First-principles data

Crystal	Symmetry	System	Theory	Volume [Å³ per atom]
ordered In0.5Ga0.5S0.5Se0.5	Pmn21, no. 31	-1% biaxial strain parallel to (001)	r2SCAN	24